DFT results

Calculations on Sr2Ag3GaAl4 in P-4m2 with r2SCAN yield a shortest Ag–Al distance of 2.63 Å, a shortest Ga–Al distance of 2.65 Å and a shortest Sr–Al distance of 3.39 Å. Calculations on Ti5Ga2Si2 in Cmce with r2SCAN (remark: elastically unstable) yield an elastic stiffness constant C44 of 56.2 GPa, an elastic stiffness constant C55 of 56.7 GPa and an elastic stiffness constant C66 of -66.4 GPa.